Calculated properties

Formula, Symmetry, System, Functional, Remark, Result
amorphous indium gallium zinc oxide with an atomic ratio of In:Ga:Zn = 1:1:4, -, "Ga atom (bonded to 5 O; 3.39 Å from the defect) at an O vacancy (charge 0; the missing O was bonded to 1 Ga and 3 Zn; nearest metals Zn at 1.5 Å, Ga at 1.6 Å, Zn at 2.2 Å, Zn at 2.6 Å and Zn at 2.8 Å)", LAK on r2SCAN geometries, such values missed their lab check; a learned potential made the glass; includes a lasting rearrangement of the glass, ⁷¹Ga quadrupolar coupling constant C_Q -19.6 MHz
SiBr3I on tetragonal MoSi2(112) with Si termination, -, -, rev-vdW-DF2, this method missed its lab check; an adsorbate has partly split, binding energy to the surface (negative if bound) -1.05 eV; ΔE_f [HBr(g)/SiH4(g)/HI(g)/H2(g) reference] -3.95 eV
H-elimination step cyclo[CCHCHCHCHCH]* → cyclo[CCCHCHCHCH]* + H* on an Rh(211) slab, -, -, harmonic transition-state theory on optB88-vdW//rev-vdW-DF2, the same calculation in rev-vdW-DF2 missed its lab check on barriers, "log10 k_fwd (s⁻¹) at 200 °C 5.8; log10 k_fwd (s⁻¹) at 300 °C 7.1; log10 k_fwd (s⁻¹) at 400 °C 8.0; log10 of the site-normalized backward rate constant in s⁻¹ at unit coverages, 300 °C 7.3"
AlMo3, Pm-3n, "F at a vacancy trap on the Mo sublattice, F coordinated by 1 Al and 2 Mo, vacancy formation energy included, F referenced to F2 gas and removed Mo to elemental Mo", RPBE on rescaled r2SCAN geometries, not checked against measurements, solution energy E_sol excluding zero-point energy 1.57 eV; dissolution energy with r2SCAN zero-point correction 1.59 eV
tetragonal-phase (P4mm) BaTiO3(001) with SrO-terminated SrRuO3(001) top and bottom contacts shorted together, -, "film: 17 cation layers, termination: TiO2, electrodes: SrRuO3 (cubic perovskite) strained to the film, model: abrupt single-domain", spin-polarized r2SCAN+rVV10 on geometries relaxed without spin, the same calculation in HSE06 missed its lab check, φ_Bn at the interface where P points from the electrode into the film 1.03 eV; E_C − E_F at the interface that the polarisation points towards 0.32 eV; hole injection barrier at the electrode from which the polarization points away 1.17 eV; hole SBH at the interface on the head side of the polarization vector 1.89 eV
pristine NiSi(010) in the Pnma setting with b as the smallest lattice parameter, -, "C atom (in C2H5; bonded to 3 H and C) of reacted ZnEt2 (split into C2H5Zn (on Ni and Si) and C2H5 (on Si)), adsorption density 0.44 nm⁻²", PBEsol ΔSCF on r2SCAN+rVV10 geometries, "its lab check passed, but had no case like this; the thin slab distorts; the surface is metastable, as it has a lower form; other products may be lower", "binding energy of the C 1s photoemission line (zero at the Fermi level, calibrated using one measured line) 284.28 eV"
amorphous In-Ga-Zn oxide (In:Ga:Zn = 1:3:2), -, "O vacancy holding one H (charge 0; as H on metal; the missing O was bonded to 3 Ga; nearest metals Ga at 1.9 Å, Ga at 1.9 Å, Ga at 2.0 Å, Ga at 3.3 Å and Ga at 3.3 Å)", r2SCAN meta-GGA, not checked against measurements; a learned potential made the glass; it may ionize in a larger cell; this form is never the stable one in HSE06, "In, Ga and H hyperfine-induced ESR width (SD of the full spectrum about its centre) 148.1 mT; square root of the second central moment of the full EPR spectrum due to In, Ga and H hyperfine interactions without the nucleus contributing most 35.5 mT; unpaired-spin participation ratio relative to the cell size (about 170 atoms) 0.026"
ZB gallium monoarsenide, -, "Mg(Ga), -1 charge state, 1 × 10²⁰ defects per cm³, excluding phonon scattering by free carriers", HSE06 (partly with r2SCAN force constants) + T-matrix and Boltzmann transport, the same calculation in r2SCAN missed its lab check on dopants that give free carriers, ⟨τ_ph-def⁻¹⟩ at 0.5 THz (mass difference only) 0.0043 ns⁻¹; ⟨τ_ph-def⁻¹⟩ at 1 THz (mass difference only) 0.077 ns⁻¹; ⟨τ_ph-def⁻¹⟩ at 1.5 THz (mass difference only) 0.49 ns⁻¹; ⟨τ_ph-def⁻¹⟩ at 2 THz (mass difference only) 2.9 ns⁻¹; ⟨τ_ph-def⁻¹⟩ at 3 THz (mass difference only) 24 ns⁻¹; ⟨τ_ph-def⁻¹⟩ at 4 THz (mass difference only) 5.6 ns⁻¹